Calculated properties

DFT (r2SCAN) run on tetragonal Be2NiFeSi (I4mm, no. 107) finished: bulk elastic modulus = 202 GPa